DFT results

| Crystal | System | Theory | Remark | log10 of the gas-surface reaction rate per available site (s⁻¹) at a reactant partial pressure of 1 Torr and 100 °C | log10 of the gas-surface reaction rate per available site (s⁻¹) at a reactant partial pressure of 1 Torr and 200 °C | log10 of the gas-surface reaction rate per available site (s⁻¹) at a reactant partial pressure of 1 Torr and 300 °C | log10 of the gas-surface reaction rate per available site (s⁻¹) at a reactant partial pressure of 1 Torr and 400 °C |
|---|---|---|---|---|---|---|---|
| α-Al2O3(0001) after chlorination, with 5.1 terminal Cl/nm² and 5.1 bridging OH/nm² | reaction O-H* + WF6 → O-WF5* + HF (first ligand exchange), 1.37 nm² supercell | transition-state theory on RPBE//r2SCAN+rVV10 | r2SCAN+rVV10 missed its lab check on barriers; a higher saddle may lie on the way; a lower path may exist; other bonds change too | -50.9 | -40.0 | -32.8 | -27.8 |